TmPd₆Si₄ (P6̄m2), (0001) slab, slab: large; the study of adsorption in BEEF-vdW (on RPBE's structures); BEEF-vdW error estimate for E_ads(O) 0.31 eV
CrCu₆₃ (Fm3̄m), no spin; DFT-r2SCAN; theoretical density 9.18 g/cm3; atomisation energy per atom 3.85 eV/atom; density of states at the Fermi energy 0.406 per eV per atom
MnCrTeO6 (P21212); r2SCAN+U+rVV10; calculated minimum direct energy gap 1.05 eV
RbMgP (P4/nmm), carriers: holes; HSE06 with spin-orbit coupling where it matters, at 300 K; hole density-of-states effective mass (HSE06) 1.57 m_e
BiOS (I4/mmm); r2SCAN+D4; V/N 18.7 Å³/atom
2H-gallium monophosphide; DFT-r2SCAN (remark: no self-trapped carrier was found); hole self-trapping energy 0.00 eV
Ba₄CoO₆ (R3̄c); DFT-r2SCAN; theoretical density 6.35 g/cm3; atomisation energy per atom 5.07 eV/atom
Ag₂ZnSnTe₃S (Cm), (001) slab; r2SCAN+rVV10; surface energy per unit area 0.40 J m⁻²
HfTeSe4 (P2/m); r2SCAN+D4; V/N 27.2 Å³/atom
Li₂CdTiO₄ (P4₁22); DFT-r2SCAN; calculated energy gap 3.21 eV
hexagonal iron monostannide, (303̄1) slab; DFT-r2SCAN; surface energy per unit area 1.11 J m⁻²
spinel LiTi2O4 (Fd-3m); DFT-r2SCAN (remark: the magnetic order is undecided); net magnetic moment μ 0.08 μ_B/atom
Nb3Ni2Si (Fd-3m), (111) surface; DFT-r2SCAN (remark: on the NbNi side of (111), O next to Nb, H to Nb and Ni); activation barrier Ea for H₂O(ads) dissociation calculated with the r2SCAN functional 0.21 eV; r2SCAN transition-state energy for H₂O dissociation -0.869 eV; DFT-r2SCAN energy of side-by-side H₂O dissociation products -2.52 eV
MgPtIn (F4̄3m), (111) slab; DFT-r2SCAN; surface energy per unit area 0.88 J m⁻²
Zr₅N₂ (C2/c); RPBE; RPBE ΔE_ads(*H) -1.065 eV
Ca₂Zn₃Ga (Cm), (001) slab; DFT-r2SCAN (remark: on the first side of (001), C next to Ca, H to Ca and Zn); activation barrier Ea for CH₄(ads) dissociation calculated with the r2SCAN functional 1.36 eV; Ea(CH₄(g) dissociative adsorption, r2SCAN) 1.196 eV; DFT-r2SCAN energy of side-by-side CH₄ dissociation products 0.77 eV; r2SCAN transition-state energy for CH₄ dissociation 1.20 eV